Task: estimate the HISS result for Al9PtMo2 (R3, #146).
Answer: N(E) within ~0.4 eV of E_F 0.288 states/eV per atom

Task: estimate the r2SCAN+D4 result for the (10-11) surface of Ag7In6 (R-3m) (14.4 Å film).
Answer: workfunction 4.21 eV

Task: estimate the DFT-PBEsol result for Sc3NiAu2 (P-3m1).
Answer: average volume per atom 17.8 Å³/atom

Q: What does DFT-r2SCAN give for the (100) surface plane of Zr2Sr2Sb2OF2 (I4/mmm, #139) (6.5 Å film)?
A: The mean nearest-neighbour (NN) spacing is 2.450 Å, the separation of the film's two opposite outermost atomic planes is 4.522 Å and the minimum distance between any two atoms is 2.126 Å.

Task: estimate the DFT-r2SCAN result for the (101) surface plane of Ni5PdPt4 (P4/mmm, #123) (10.6 Å film) (remark: doubtful: the cells may differ in a second way, such as a distortion that only some of them made, so their differences needn't come from the stated change).
Answer: workfunction 4.79 eV

Task: estimate the TASK result for Sr4SeSI4 (C2/m, #12).
Answer: orientationally averaged effective hole mass (harmonic average) 0.903 mₑ

Q: What does r2SCAN-L give for TlMg2 (P31m, #157)?
A: The N(E) within ~0.4 eV of E_F is 0.365 states/eV per atom.

Task: estimate the DFT-PBEsol result for the (110) surface plane of full-Heusler Co2CrGe (8.0 Å film).
Answer: workfunction 4.71 eV

Task: estimate the DFT-HSE06 result for Cu2AgAsS4 (Pmn2_1, #31).
Answer: strong optical absorption onset E_onset at 10 μm⁻¹ 2.384 eV, reflectivity at 589 nm 24.23 %, n(589 nm) 2.924, imaginary part of the refractive index at 589 nm 0.197, n(193 nm) 2.256 and imaginary part of the refractive index at 193 nm 1.125

Task: estimate the DFT-PBEsol result for the (11-20) surface plane of CaKBr3 (R-3, #148) (7.6 Å film).
Answer: ionisation energy 6.74 eV

Task: estimate the DFT-r2SCAN result for SnPb2SrTe4 (P4/mmm, #123).
Answer: average volume per atom 35.1 Å³/atom

Task: estimate the DFT-r2SCAN result for the (010) surface plane of CrCa2SbO6 (P2_1/c, #14) (11.0 Å film).
Answer: E_vac − E_CBM 4.76 eV